When Ga on Cu's site in amorphous Cu50Zr50 (mean over sites) is calculated with DFT-r2SCAN (remark: this method missed its lab check; a learned potential made the glass; some hops end in hardly any well; only 1 site gave a value; sites were chosen for an easy hop of the host's atom), the E_a(vacancy hop) − E_a(Cu self-hop), from barrier difference minus vacancy binding is -0.28 eV.